Simulation summary

Q: What does r²SCAN+rVV10 give for cubic cesium magnesium mercury fluoride Cs₂MgHgF₆ [Fm3̄m, #225]?
A: The density is 6.16 g/cm³, the energy above competing phases is -3 meV/atom and the cohesive energy is 3.84 eV/atom.